Calculated properties

Q: What does DFT-r2SCAN give for Zr5Hf2C3N4 [R3m, #160]?
A: The E_f is -1.7 eV atom⁻¹.

Task: estimate the PBEsol+D3(BJ) result for BiGaO2S [P4mm].
Answer: electron effective mass 0.27 m₀

Task: estimate the DFT-r2SCAN result for Hf5TiC4N2 [C2/m].
Answer: electronic density of states near the Fermi level (within about 0.4 eV) 0.162 states/eV per atom

Q: What does SevenNet-0 (machine-learned potential) give for TiMoCu4Ag2 [P-4m2] (remark: without LO-TO splitting)?
A: The highest phonon wavenumber at q = 0 (without LO–TO splitting) is 222 cm^-1.